Mg₂ZnCl₆ (space group #12), freestanding sheet, 1L nanosheet; PET-OMat-S+D3(BJ) (machine-learned potential); energy of cleavage 0.20 J m-2
Hf₄S₃Se₅ (space group #8), freestanding sheet, 1L nanosheet; PBE+D3(BJ); energy of cleavage 0.42 J m-2
Sb2SeTe2 (space group Pm), sheet, 2 layers; PBE+D3(BJ); energy of cleavage 0.44 J m-2
3R-molybdenum disulphide, freestanding sheet, N = 4 layers; CHGNet 0.3.0+D3(BJ) (machine-learned potential); energy of cleavage 0.47 J m-2